DFT results

PBEsol predicts that O6Sc2SnZn (R3) has a static relative permittivity of 18.0.